Formula	Space group	Theory	Remark	min. internuclear distance [Å]
Sr2SiO4	No. 11	DFT-HSE06	-	1.635
Sc4Te4Se	No. 12	DFT-r2SCAN	-	2.758
ordered PdTeSe0.5S0.5	No. 4	DFT-PBEsol	-	2.307
Ca2LaCu4Ga2	No. 12	DFT-r2SCAN	-	2.488
ScSbO4	No. 14	DFT-HSE06	-	1.938
TiVO3	P21/m	DFT-r2SCAN	-	1.908
ordered CuIn0.5Al0.5SSe	No. 5	DFT-HSE06	-	2.282
Ru3Pt2Ni	No. 8	DFT-PBEsol	-	2.604
Zr2Ta2WC5	No. 12	DFT-r2SCAN	-	2.205
ordered Ga0.5Al0.5P0.5Sb0.5	No. 10	DFT-r2SCAN	-	2.343
Pb3S2Se	No. 11	DFT-r2SCAN	-	2.991
In2HfCl2Br4	C2/m	DFT-HSE06	-	2.429
Ca2AuGe2	No. 12	DFT-r2SCAN	-	2.498
In2MnZr2Se6	No. 12	DFT-r2SCAN	-	2.702
Zr3Ru2Si4	No. 12	DFT-r2SCAN	-	2.333
Zr6C5	C2/m	DFT-r2SCAN	-	2.252
Ag2Zn8Ga	No. 12	DFT-r2SCAN	-	2.588
RuPSe	P21/c	DFT-r2SCAN	-	2.392
Ca2N2I	No. 15	DFT-r2SCAN	-	1.325
Ti4TaMn	C2/m	DFT-r2SCAN	-	2.402
Ti3InN	C2/m	DFT-r2SCAN	-	2.064
K5H3F2	No. 12	DFT-r2SCAN	-	2.687
Ba2GeBi2	No. 12	DFT-r2SCAN	-	2.795
Tl2Cu2HfSe4	C2/m	DFT-HSE06	-	2.448
SrTeO4	No. 15	DFT-PBEsol	-	1.851
RuCo2Ni2	C2/m	DFT-r2SCAN	-	2.452
TlCuBiCl6	C2	DFT-HSE06	-	2.297
SbVO4	P21/c	DFT-PBEsol	not the ground state	1.982
RbKSe5	No. 8	DFT-HSE06	-	2.351
Cd2ZnTe3	No. 5	DFT-HSE06	-	2.676
CdSbP	C2	DFT-HSE06	-	2.205
BaCuSbTe3	No. 11	DFT-PBEsol	-	2.597